Calculated properties

1. Mg7ZnGe8As12P4 in P1, triclinic: r2SCANh calculated E_gap with SO coupling 1.78 eV, crystal density 4.05 g/cm^3, E_hull (compound itself excluded from the hull) 16 meV/atom
2. ZrRhP in Pnma, orthorhombic: r2SCAN crystal density 8.15 g/cm^3, E_hull (compound itself excluded from the hull) -186 meV/atom, cohesion energy 6.22 eV atom⁻¹, N(EF) 0.08 per eV per atom